{"formula": "C₁₄H₄S₁₂", "sg": "P1̄", "xc": "rVV10", "ΔEf [eV atom⁻¹]": 0.20}
{"formula": "Zr-In-Bi-Pb compound Zr₁₂In₂BiPb", "sg": "Fm3̄", "xc": "r2SCAN", "ΔEf [eV atom⁻¹]": -0.27}
{"formula": "PtGe₃S₄", "sg": "Pmmm", "xc": "MACE-MPA-0 (machine-learned potential)", "ΔEf [eV atom⁻¹]": -0.11}
{"formula": "hexagonal Ni₂In", "sg": "P6₃/mmc", "xc": "AM05", "remark": "doubtful: it includes the strain energy of another functional's geometry", "ΔEf [eV atom⁻¹]": -0.06}
{"formula": "K₄Na₂PBi", "sg": "P6̄m2", "xc": "r2SCAN", "ΔEf [eV atom⁻¹]": -0.45}
{"formula": "ScNaSnS4", "sg": "Imma", "xc": "r²SCAN+D3(BJ)-ATM", "ΔEf [eV atom⁻¹]": -1.37}
{"formula": "Ga₄NPSb₂", "sg": "R3m", "xc": "r2SCAN", "ΔEf [eV atom⁻¹]": -0.04}
{"formula": "GeOTe", "sg": "P2₁/m", "xc": "rMS-RPBEl", "remark": "doubtful: it includes the strain energy of another functional's geometry", "ΔEf [eV atom⁻¹]": -0.49}
{"formula": "calcium cobalt nickel germanide (CaCoNiGe₂)", "sg": "I4̄m2", "xc": "LDA", "remark": "doubtful", "ΔEf [eV atom⁻¹]": -0.58}
{"formula": "TiSn₃SSe₇", "sg": "Pm", "xc": "rev-vdW-DF2", "ΔEf [eV atom⁻¹]": -0.53}
{"formula": "Hf3Ni2Si3Ge", "sg": "Cm", "xc": "PBEsol", "ΔEf [eV atom⁻¹]": -0.80}
{"formula": "BFN", "sg": "Fm3̄m", "xc": "LAK", "remark": "doubtful: it includes the strain energy of another functional's geometry", "ΔEf [eV atom⁻¹]": -2.94}